Relaxed structures from a DFT study of a regular Hf-O bond near the interface of orthorhombic Hf0.5Zr0.5O2(100) on amorphous SiO2

They can include metastable forms and reference structures, such as a clean host or a free molecule. Learned potentials proposed many of the starting structures, and made any amorphous part.

A reaction's end (FHHf25O174Si37Zr25), relaxed in r2SCAN:
263
Lattice="11.3069 0 0 0.0483 11.343 0 0 0 25.8547" pbc="T T T"
O 9.675 7.997 0.013
O 11.169 10.275 0.038
O 6.709 1.079 0.157
O 2.87 6.01 0.165
O 4.946 7.647 0.233
O 9.287 1.884 0.273
O 0.334 6.786 0.318
O 7.258 8.848 0.258
O 4.867 4.125 0.397
O 2.427 10.916 0.376
Zr 9.096 4.128 0.941
Hf 1.083 4.974 0.934
Zr 2.403 1.846 0.961
Hf 3.549 9.299 1.048
Zr 11.28 8.612 1.199
Zr 4.633 5.841 1.307
Zr 6.816 10.703 1.269
Hf 10.446 0.62 1.435
Hf 5.896 2.786 1.356
Hf 8.218 7.407 1.406
O 8.78 10.748 1.74
O 4.236 1.608 1.781
O 10.902 3.692 1.816
O 6.584 6.205 1.861
O 1.854 8.452 1.87
O 7.671 3.333 2.424
O 2.01 3.427 2.434
O 5.301 10.097 2.4
O 0.919 1.102 2.461
O 8.882 5.62 2.586
O 9.895 7.939 2.567
O 6.467 1.034 2.741
O 3.187 5.601 2.672
O 4.151 7.926 2.656
O 11.022 10.247 2.685
O 0.682 6.139 2.938
O 5.27 4.051 2.999
O 7.467 8.682 2.972
O 2.994 10.742 3.032
O 9.766 1.631 3.104
Zr 4.579 0.525 3.622
Zr 0.242 2.871 3.617
Zr 2.407 7.346 3.622
Zr 7.045 5.132 3.655
Zr 9.252 9.713 3.726
Hf 7.928 1.828 4.017
Hf 3.409 4.099 4.027
Hf 10.29 6.316 4.019
Hf 5.632 8.606 3.963
Hf 1.24 10.9 3.984
O 3.474 2.008 4.453
O 10.304 4.254 4.506
O 5.809 6.548 4.479
O 1.219 8.808 4.495
O 8.068 11.115 4.523
O 0.488 1.301 5.03
O 5.049 10.354 5.035
O 7.273 3.574 5.062
O 2.734 5.837 5.138
O 9.547 8.11 5.065
O 1.657 3.58 5.229
O 8.448 5.848 5.237
O 6.159 1.317 5.333
O 3.92 8.104 5.256
O 10.695 10.399 5.267
O 4.665 4.273 5.72
O 0.163 6.54 5.723
O 6.934 8.825 5.689
O 2.461 11.101 5.715
O 9.142 2.033 5.75
Zr 2.289 1.826 6.286
Zr 9.088 4.098 6.303
Zr 4.554 6.374 6.292
Zr 0.054 8.649 6.276
Zr 6.83 10.911 6.296
Hf 10.339 0.649 6.607
Hf 8.093 7.447 6.609
Hf 3.64 9.7 6.617
Hf 5.842 2.903 6.665
Hf 1.347 5.161 6.672
O 10.934 3.987 7.146
O 6.406 6.251 7.144
O 1.92 8.581 7.125
O 4.121 1.764 7.183
O 8.654 10.847 7.165
O 0.804 1.149 7.596
O 7.61 3.452 7.732
O 3.128 5.684 7.718
O 9.861 7.979 7.651
O 5.383 10.263 7.682
O 11.006 10.238 7.817
O 1.977 3.416 7.936
O 8.761 5.713 7.871
O 4.295 7.986 7.856
O 6.502 1.185 7.977
O 9.739 1.764 8.401
O 5.229 3.993 8.428
O 0.72 6.291 8.351
O 7.477 8.582 8.366
O 3.04 10.84 8.37
Zr 0.153 2.915 8.939
Zr 6.942 5.237 8.931
Zr 2.487 7.481 8.89
Zr 9.185 9.753 8.898
Zr 4.724 0.668 8.965
Hf 1.183 10.868 9.126
Hf 10.181 6.478 9.204
Hf 5.659 8.742 9.335
Hf 7.91 1.933 9.352
Hf 3.413 4.079 9.355
O 1.139 8.803 9.628
O 10.303 4.405 9.787
O 5.759 6.652 9.819
O 3.501 2.004 9.959
O 8.189 11.265 9.952
O 0.591 1.265 10.109
O 2.723 5.858 10.287
O 9.542 8.183 10.259
O 5.115 10.505 10.298
O 7.301 3.722 10.431
O 3.823 8.246 10.435
O 10.669 10.432 10.362
O 8.358 6.003 10.461
O 1.587 3.591 10.622
O 6.163 1.517 10.659
O 11.306 6.581 11.031
O 2.196 10.923 11.05
O 9.204 2.214 11.07
O 4.646 4.311 11.061
O 6.92 8.924 11.096
Zr 0.077 8.706 11.436
Zr 2.163 1.623 11.483
Zr 9.082 4.281 11.46
Zr 4.453 6.453 11.457
Hf 10.006 0.456 11.69
Zr 6.712 11.015 11.714
Hf 1.247 5.32 11.863
Hf 8.125 7.527 11.975
Hf 5.962 3.131 12.158
O 1.796 8.371 12.267
Hf 3.284 9.698 12.287
O 10.904 4.009 12.502
O 0.285 1.507 12.632
O 6.118 6.149 12.614
O 8.452 11.173 12.599
F 4.468 8.063 12.82
O 3.438 0.914 12.933
O 3.019 5.934 12.88
O 9.81 8.239 12.881
O 8.86 5.752 12.981
O 10.949 10.365 12.955
O 5.188 10.418 13.146
O 6.05 1.329 13.151
O 1.936 3.316 13.245
O 7.736 3.621 13.238
Si 0.322 2.907 13.416
O 4.551 3.447 13.61
Si 4.776 0.536 13.8
O 0.787 5.887 13.784
O 7.31 7.994 13.758
Si 10.284 9.322 14.018
Si 8.214 4.889 14.216
Si 6.281 6.833 14.152
O 2.678 9.92 14.195
Si 3.172 3.55 14.403
Si 2.256 6.166 14.356
O 0.256 8.756 14.811
O 11.138 2.739 14.89
O 6.958 5.576 14.94
H 4.529 7.922 15.036
O 9.159 9.628 15.132
O 2.859 4.917 15.195
O 5.103 7.17 15.182
O 2.474 7.507 15.202
Si 1.815 8.992 15.179
O 4.725 0.69 15.424
O 9.279 4.806 15.432
O 2.841 2.376 15.473
O 0.354 0.325 15.982
Si 11.101 1.817 16.211
Si 4.067 1.846 16.385
O 9.574 7.345 16.418
O 9.539 1.656 16.578
O 5.037 3.151 16.552
Si 9.205 8.926 16.611
Si 9.585 5.756 16.736
O 1.742 9.582 16.704
Si 0.507 10.527 17.155
O 0.58 2.664 17.341
O 7.494 3.059 17.33
O 10.975 5.154 17.317
O 7.776 9.099 17.397
O 10.417 9.703 17.385
Si 6.03 3.561 17.762
O 3.623 1.412 17.888
Si 8.732 2.196 17.865
O 8.575 5.528 17.959
Si 11.161 3.814 18.222
O 6.064 5.126 18.187
O 0.743 0.029 18.508
O 8.181 0.924 18.679
O 9.759 3.13 18.719
Si 7.087 8.872 18.874
O 5.57 2.687 19.047
Si 7.357 5.778 18.958
O 5.476 9.001 19.173
O 7.367 7.346 19.284
Si 4.236 1.83 19.353
O 0.754 4.194 19.483
O 1.303 6.836 19.708
O 7.79 9.937 19.865
Si 8.47 0.025 19.984
O 0.624 9.342 19.992
Si 0.326 10.914 19.988
O 4.655 0.489 20.124
O 10.077 11.149 20.199
O 3.316 2.66 20.418
O 7.529 5.031 20.383
Si 1.21 5.389 20.438
O 3.115 8.676 20.429
Si 1.574 8.195 20.557
Si 4.721 8.755 20.61
O 2.683 5.109 21.006
O 1.03 0.399 21.134
O 5.131 4.346 21.196
O 7.963 0.845 21.254
O 5.233 7.412 21.357
Si 3.624 3.897 21.458
Si 4.69 0.131 21.709
Si 6.641 4.604 21.666
O 0.2 5.506 21.703
O 5.11 9.912 21.685
O 1.054 7.951 22.08
O 7.269 3.24 22.24
O 3.278 0.353 22.404
Si 7.237 1.646 22.415
O 5.732 1.069 22.516
Si 1.711 0.629 22.567
O 6.557 5.75 22.817
Si 0.458 6.636 22.841
Si 5.503 6.985 22.899
O 1.436 2.124 23.133
O 3.443 3.644 23.055
O 4.126 6.638 23.664
O 10.405 6.796 23.69
O 1.207 10.921 23.68
O 8.068 1.377 23.784
O 6.194 8.191 23.758
O 1.63 6.227 23.857
Si 2.534 2.838 24.134
Si 2.854 6.938 24.662
O 3.311 1.718 24.983
O 2.69 8.473 25.143
Si 7.909 1.907 25.276
Si 10.184 6.455 25.275
Si 5.881 8.67 25.252
Si 1.121 11.105 25.266
O 1.872 3.586 25.474
O 10.675 4.804 25.514
O 7.425 3.413 25.629
O 5.205 10.1 25.619
O 0.577 1.233 25.784
O 8.632 5.909 25.818

A reaction's end (FHHf25O174Si37Zr25), relaxed in r2SCAN:
263
Lattice="11.3069 0 0 0.0483 11.343 0 0 0 25.8547" pbc="T T T"
O 9.666 7.986 -0.001
O 11.158 10.27 0.03
O 6.705 1.069 0.139
O 2.858 6.006 0.126
O 9.281 1.864 0.248
O 4.927 7.655 0.233
O 0.328 6.778 0.297
O 7.246 8.839 0.259
O 4.862 4.113 0.379
O 2.417 10.914 0.356
Zr 2.401 1.834 0.944
Zr 9.095 4.113 0.919
Hf 1.08 4.971 0.921
Hf 3.537 9.303 1.05
Zr 11.275 8.601 1.18
Hf 5.894 2.773 1.336
Zr 4.622 5.834 1.273
Zr 6.812 10.699 1.257
Hf 10.441 0.607 1.421
Hf 8.213 7.393 1.392
O 8.775 10.732 1.732
O 4.236 1.593 1.768
O 10.899 3.681 1.802
O 6.574 6.19 1.84
O 1.846 8.437 1.86
O 0.915 1.087 2.449
O 7.669 3.318 2.405
O 2.008 3.408 2.428
O 5.308 10.081 2.397
O 3.179 5.583 2.635
O 8.877 5.606 2.57
O 9.895 7.924 2.552
O 6.467 1.023 2.726
O 4.137 7.922 2.671
O 11.02 10.233 2.676
O 0.68 6.127 2.922
O 5.268 4.031 2.985
O 7.47 8.654 2.974
O 2.994 10.727 3.009
O 9.764 1.621 3.091
Zr 4.584 0.507 3.61
Zr 0.242 2.854 3.6
Zr 7.04 5.118 3.633
Zr 2.396 7.324 3.608
Zr 9.249 9.697 3.713
Hf 7.929 1.815 4.001
Hf 3.411 4.081 3.998
Hf 10.284 6.303 4.003
Hf 5.634 8.587 3.963
Hf 1.242 10.886 3.969
O 3.475 1.988 4.439
O 10.308 4.242 4.494
O 5.806 6.525 4.463
O 1.232 8.797 4.486
O 8.07 11.103 4.509
O 0.492 1.284 5.018
O 7.278 3.56 5.045
O 5.045 10.337 5.026
O 2.74 5.815 5.107
O 9.555 8.095 5.056
O 1.661 3.56 5.216
O 8.449 5.836 5.221
O 6.159 1.301 5.316
O 3.951 8.076 5.3
O 10.698 10.385 5.255
O 9.146 2.019 5.74
O 4.67 4.256 5.701
O 0.169 6.526 5.703
O 6.948 8.814 5.681
O 2.463 11.078 5.71
Zr 2.298 1.804 6.27
Zr 9.091 4.087 6.285
Zr 4.566 6.334 6.289
Zr 0.058 8.637 6.261
Zr 6.831 10.895 6.283
Hf 10.345 0.635 6.591
Hf 5.851 2.884 6.648
Hf 1.35 5.141 6.636
Hf 8.105 7.435 6.598
Hf 3.639 9.679 6.629
O 10.938 3.979 7.134
O 6.411 6.252 7.126
O 1.916 8.541 7.11
O 4.128 1.752 7.168
O 8.664 10.827 7.153
O 0.805 1.143 7.586
O 7.617 3.44 7.714
O 3.126 5.661 7.684
O 9.875 7.965 7.652
O 5.394 10.236 7.661
O 11.022 10.224 7.806
O 1.983 3.401 7.919
O 8.769 5.7 7.85
O 6.513 1.173 7.96
O 4.243 8.001 7.966
O 0.73 6.277 8.334
O 9.75 1.752 8.401
O 5.235 3.978 8.405
O 7.495 8.556 8.366
O 3.044 10.841 8.368
Zr 4.741 0.644 8.949
Zr 0.157 2.915 8.93
Zr 6.957 5.22 8.919
Zr 2.447 7.439 8.887
Zr 9.194 9.752 8.89
Hf 1.183 10.881 9.114
Hf 10.181 6.462 9.198
Hf 7.926 1.92 9.343
Hf 3.418 4.054 9.317
Hf 5.699 8.698 9.367
O 1.214 8.82 9.628
O 5.723 6.595 9.749
O 10.284 4.386 9.78
O 8.197 11.257 9.919
O 3.516 1.989 9.951
O 0.608 1.274 10.107
O 2.76 5.847 10.254
O 9.591 8.188 10.276
O 10.687 10.436 10.339
O 5.155 10.483 10.253
O 7.304 3.708 10.415
O 8.386 6.011 10.448
O 6.176 1.476 10.64
O 1.606 3.597 10.6
O 4.01 8.223 10.774
O 11.331 6.569 10.991
O 9.181 2.201 11.107
O 4.676 4.276 11.051
O 7.017 8.929 11.051
O 2.167 10.912 11.073
Zr 0.121 8.717 11.448
Zr 2.177 1.628 11.487
Zr 9.066 4.277 11.47
Zr 4.498 6.339 11.465
Hf 10.045 0.439 11.703
Zr 6.747 10.96 11.687
Hf 1.267 5.328 11.843
Hf 8.277 7.581 11.97
Hf 5.948 3.013 12.132
O 1.824 8.289 12.244
Hf 3.234 9.697 12.288
O 6.268 6.491 12.401
O 10.907 4.005 12.453
O 0.299 1.512 12.635
O 8.483 11.142 12.567
O 3.486 0.894 12.889
O 3.042 5.984 12.875
O 11.01 10.339 12.923
O 8.816 5.769 12.989
O 10.008 8.166 12.96
O 5.175 10.312 13.085
O 6.07 1.224 13.152
O 1.956 3.295 13.213
O 7.563 3.723 13.241
Si 0.327 2.927 13.397
O 4.563 3.411 13.566
O 7.461 8.19 13.734
Si 4.781 0.429 13.786
O 0.802 5.795 13.756
Si 6.282 7.147 13.939
Si 10.507 9.291 14.098
O 2.627 9.947 14.115
Si 8.012 5.013 14.203
O 4.801 7.68 14.18
Si 3.191 3.509 14.377
Si 2.244 6.147 14.37
O 6.744 5.841 14.806
O 11.133 2.786 14.868
H 4.495 8.246 14.968
O 0.467 8.907 14.959
O 9.272 9.624 15.102
O 2.903 4.881 15.153
O 2.354 7.4 15.299
O 4.725 0.625 15.402
O 2.864 2.332 15.439
Si 2.165 9.039 15.427
O 9.003 4.849 15.46
O 0.306 0.342 15.966
F 3.831 9.081 15.973
Si 11.099 1.845 16.185
Si 4.075 1.786 16.366
O 9.513 7.347 16.407
O 9.53 1.732 16.541
O 5.07 3.077 16.537
Si 9.185 8.942 16.582
Si 9.499 5.765 16.73
O 1.73 9.688 16.896
O 10.911 5.124 17.194
Si 0.42 10.562 17.172
O 0.603 2.695 17.297
O 7.721 9.109 17.329
O 7.495 3.026 17.413
O 10.344 9.712 17.425
Si 6.017 3.516 17.779
O 3.6 1.391 17.872
Si 8.773 2.189 17.883
O 8.579 5.526 18.016
Si 11.164 3.839 18.164
O 6.046 5.096 18.157
O 0.499 0.152 18.512
O 8.312 0.872 18.674
O 9.798 3.133 18.725
Si 7.045 8.886 18.816
Si 7.313 5.776 18.953
O 5.522 2.671 19.063
O 7.287 7.35 19.215
O 5.447 9.043 19.161
Si 4.18 1.819 19.349
O 0.766 4.282 19.396
O 1.321 6.896 19.683
O 7.784 9.912 19.821
O 0.678 9.417 19.934
Si 0.263 10.96 20.006
Si 8.514 11.331 20.009
O 4.588 0.486 20.136
O 3.264 2.67 20.405
O 7.481 5.059 20.39
Si 1.208 5.444 20.393
O 10.032 11.075 20.412
Si 1.573 8.252 20.54
O 3.122 8.707 20.483
Si 4.729 8.788 20.611
O 2.666 5.133 20.986
O 1.022 0.454 21.113
O 7.838 0.843 21.203
O 5.1 4.34 21.191
O 5.253 7.437 21.345
Si 3.586 3.907 21.44
Si 4.659 0.141 21.722
Si 6.604 4.609 21.669
O 0.185 5.548 21.65
O 5.135 9.937 21.695
O 0.989 8.004 22.045
O 7.249 3.249 22.235
O 3.245 0.327 22.425
Si 7.187 1.654 22.398
O 5.671 1.113 22.531
Si 1.682 0.636 22.558
O 6.52 5.747 22.826
Si 0.428 6.671 22.799
Si 5.492 7.003 22.887
O 3.407 3.661 23.041
O 1.416 2.125 23.141
O 4.106 6.673 23.643
O 10.382 6.789 23.669
O 1.163 10.922 23.662
O 8.044 1.367 23.752
O 1.609 6.269 23.813
O 6.191 8.195 23.759
Si 2.522 2.842 24.125
Si 2.829 6.956 24.636
O 3.311 1.726 24.971
O 2.668 8.484 25.143
Si 7.903 1.893 25.248
Si 5.869 8.671 25.25
Si 1.106 11.1 25.249
Si 10.176 6.445 25.253
O 1.864 3.581 25.472
O 10.672 4.796 25.498
O 7.423 3.4 25.609
O 5.197 10.102 25.619
O 0.569 1.228 25.776
O 8.626 5.897 25.803

A reaction's end (FHHf25O174Si37Zr25), relaxed in r2SCAN:
263
Lattice="11.3069 0 0 0.0483 11.343 0 0 0 25.8547" pbc="T T T"
O 9.684 7.995 0.004
O 11.183 10.277 0.03
O 6.731 1.067 0.157
O 2.874 6.01 0.163
O 4.944 7.652 0.221
O 7.262 8.842 0.25
O 9.306 1.883 0.281
O 0.342 6.783 0.315
O 4.873 4.114 0.404
O 2.443 10.921 0.37
Zr 9.114 4.123 0.944
Hf 1.091 4.977 0.949
Zr 2.422 1.845 0.955
Hf 3.553 9.299 1.054
Zr 11.295 8.612 1.186
Zr 4.645 5.841 1.294
Zr 6.835 10.695 1.275
Hf 10.466 0.616 1.437
Hf 5.912 2.778 1.361
Hf 8.231 7.401 1.397
O 8.8 10.741 1.739
O 4.254 1.593 1.779
O 10.919 3.681 1.822
O 6.599 6.194 1.85
O 1.862 8.446 1.877
O 7.693 3.321 2.429
O 2.031 3.413 2.443
O 5.323 10.089 2.411
O 0.942 1.091 2.462
O 8.902 5.611 2.576
O 4.165 7.918 2.648
O 9.915 7.93 2.557
O 6.487 1.025 2.745
O 3.213 5.588 2.667
O 11.041 10.239 2.684
O 0.705 6.122 2.929
O 5.292 4.027 3.006
O 7.486 8.677 2.962
O 3.014 10.724 3.031
O 9.789 1.618 3.111
Zr 4.602 0.511 3.624
Zr 0.268 2.855 3.62
Zr 7.065 5.118 3.649
Zr 2.43 7.334 3.619
Zr 9.273 9.701 3.722
Hf 7.952 1.817 4.023
Hf 3.433 4.082 4.025
Hf 10.311 6.306 4.011
Hf 5.65 8.597 3.961
Hf 1.26 10.886 3.985
O 3.498 1.988 4.462
O 10.334 4.242 4.508
O 5.822 6.535 4.46
O 1.238 8.794 4.492
O 8.09 11.102 4.528
O 0.513 1.286 5.038
O 5.067 10.345 5.049
O 7.3 3.56 5.063
O 2.758 5.819 5.129
O 9.573 8.096 5.055
O 1.684 3.558 5.235
O 8.474 5.833 5.209
O 3.938 8.092 5.247
O 6.183 1.301 5.338
O 10.716 10.387 5.27
O 4.685 4.25 5.721
O 0.187 6.521 5.716
O 6.958 8.815 5.671
O 2.476 11.082 5.722
O 9.17 2.015 5.76
Zr 2.316 1.805 6.295
Zr 9.118 4.089 6.293
Zr 4.58 6.357 6.282
Zr 0.081 8.633 6.273
Zr 6.859 10.897 6.297
Hf 10.373 0.634 6.616
Hf 8.122 7.429 6.587
Hf 3.659 9.683 6.62
Hf 5.863 2.885 6.671
Hf 1.374 5.14 6.664
O 6.442 6.215 7.095
O 1.94 8.564 7.122
O 4.145 1.736 7.206
O 10.963 3.964 7.157
O 8.682 10.838 7.176
O 0.838 1.127 7.612
O 9.892 7.958 7.641
O 7.639 3.436 7.722
O 3.16 5.66 7.703
O 5.415 10.247 7.71
O 8.798 5.691 7.834
O 4.305 7.978 7.836
O 11.031 10.216 7.824
O 2.01 3.396 7.947
O 6.537 1.164 7.979
O 0.758 6.26 8.342
O 7.505 8.559 8.31
O 9.782 1.747 8.425
O 5.252 3.961 8.434
O 3.072 10.814 8.387
Zr 6.964 5.238 8.912
Zr 2.523 7.444 8.887
Zr 9.209 9.716 8.885
Zr 4.758 0.643 8.987
Zr 0.19 2.898 8.956
Hf 1.215 10.826 9.142
Hf 10.22 6.429 9.187
Hf 7.95 1.955 9.335
Hf 5.682 8.739 9.309
Hf 3.436 4.064 9.361
O 1.183 8.767 9.626
O 5.743 6.649 9.689
O 10.319 4.363 9.813
O 3.547 1.974 10.014
O 8.256 11.285 9.967
O 0.621 1.226 10.133
O 9.608 8.148 10.234
O 2.748 5.834 10.267
O 7.318 3.712 10.409
O 8.412 5.971 10.396
O 10.693 10.393 10.36
O 5.103 10.492 10.385
O 3.87 8.226 10.459
O 6.216 1.479 10.603
O 1.62 3.548 10.634
O 7.06 9.007 10.892
O 0.036 6.552 11.019
O 9.184 2.214 11.14
O 4.681 4.309 11.071
O 2.204 10.846 11.092
Zr 0.126 8.68 11.439
Zr 2.191 1.539 11.51
Zr 9.064 4.296 11.503
Zr 4.529 6.469 11.461
Zr 6.865 10.992 11.622
Hf 10.066 0.445 11.681
Hf 1.282 5.285 11.847
Hf 8.193 7.556 11.867
Hf 5.934 3.067 12.066
O 6.379 6.453 12.248
O 1.855 8.286 12.266
Hf 3.349 9.553 12.328
O 10.902 4.001 12.505
O 0.304 1.487 12.646
O 8.526 11.17 12.616
O 3.527 0.748 12.912
O 3.068 5.844 12.85
O 9.898 8.193 12.879
O 11.006 10.332 12.95
O 8.809 5.815 12.99
O 4.627 7.918 12.981
O 6.1 1.243 13.072
O 7.45 3.828 13.216
O 1.93 3.256 13.267
Si 0.304 2.894 13.423
O 7.322 8.387 13.462
O 5.301 10.36 13.467
O 4.523 3.261 13.58
O 0.844 5.842 13.776
Si 6.049 7.453 13.818
Si 4.836 0.608 13.86
Si 10.351 9.28 14.019
Si 7.805 5.188 14.131
H 5.506 9.725 14.194
O 2.717 9.859 14.2
Si 2.319 6.125 14.329
Si 3.171 3.493 14.396
O 6.52 6.054 14.627
O 0.319 8.705 14.819
O 11.069 2.716 14.883
O 9.223 9.621 15.13
O 2.942 4.881 15.171
O 2.557 7.439 15.209
F 5.552 8.273 15.167
Si 1.885 8.919 15.198
O 4.809 0.788 15.47
O 2.83 2.348 15.5
O 8.708 4.978 15.464
O 0.346 0.301 15.983
Si 11.057 1.781 16.203
Si 4.072 1.901 16.432
O 9.512 7.361 16.431
O 9.493 1.617 16.578
O 4.989 3.243 16.596
Si 9.218 8.951 16.624
Si 9.399 5.772 16.707
O 1.786 9.553 16.706
O 10.799 5.022 17.051
Si 0.549 10.499 17.15
O 0.533 2.634 17.333
O 7.458 3.093 17.313
O 7.802 9.165 17.43
O 10.458 9.683 17.397
Si 8.675 2.195 17.843
Si 6.018 3.627 17.787
O 3.65 1.431 17.923
Si 11.07 3.824 18.122
O 8.615 5.583 18.095
O 6.081 5.194 18.198
O 0.868 11.334 18.503
O 8.072 0.952 18.665
O 9.71 3.117 18.696
Si 7.087 8.93 18.895
Si 7.346 5.836 19.026
O 5.564 2.764 19.077
O 5.47 9.062 19.181
O 0.657 4.338 19.34
O 7.346 7.406 19.327
Si 4.257 1.866 19.385
O 1.277 6.911 19.69
O 7.789 9.982 19.906
Si 8.445 0.084 19.973
Si 0.317 10.961 19.978
O 0.552 9.383 20.087
O 10.07 11.27 20.091
O 4.72 0.54 20.154
O 3.3 2.669 20.433
O 7.488 5.074 20.439
Si 1.157 5.445 20.372
O 3.088 8.739 20.412
Si 1.553 8.245 20.576
Si 4.697 8.795 20.605
O 2.624 5.109 20.93
O 1 0.453 21.134
O 5.081 4.397 21.213
O 7.974 0.911 21.254
O 5.196 7.44 21.347
Si 3.574 3.932 21.45
Si 4.697 0.157 21.733
Si 6.588 4.631 21.705
O 0.176 5.532 21.662
O 5.079 9.932 21.702
O 1.085 7.944 22.104
O 7.206 3.264 22.278
O 3.267 0.405 22.382
Si 7.236 1.668 22.436
Si 1.697 0.661 22.561
O 5.75 1.05 22.571
O 6.511 5.781 22.847
Si 0.457 6.626 22.832
Si 5.468 7.025 22.893
O 3.387 3.696 23.048
O 1.411 2.145 23.146
O 4.09 6.678 23.651
O 10.404 6.782 23.683
O 6.169 8.229 23.744
O 1.22 10.934 23.671
O 8.099 1.401 23.785
O 1.615 6.201 23.861
Si 2.517 2.86 24.137
Si 2.827 6.942 24.664
O 3.314 1.737 24.966
O 2.658 8.474 25.157
Si 7.928 1.905 25.285
Si 10.192 6.449 25.271
Si 5.88 8.681 25.251
Si 1.135 11.108 25.26
O 1.874 3.589 25.491
O 10.687 4.8 25.521
O 7.436 3.408 25.641
O 5.206 10.107 25.635
O 0.592 1.234 25.786
O 8.642 5.903 25.812
